Simulation summary

When the reaction S-S + NH3 → S-NH2 + H-S of one molecule with one S-S bond in a-GeS2 (at one 2.06 Å bond picked as typical, with the attacked S bonded to 2 S, and the leaving S to 1 S and 1 Ge at an angle of 96° to the bond) is calculated with r2SCAN+rVV10 (remark: this method missed its lab check on reaction energies; a learned potential made the glass), the reaction free energy ΔG (T = 25 °C, p = 1 bar for each gas) is 0.64 eV, the reaction free energy ΔG (T = 400 °C, p = 1 bar for each gas) is 1.21 eV and the reaction free energy ΔG (T = 900 °C, p = 1 bar for each gas) is 1.93 eV.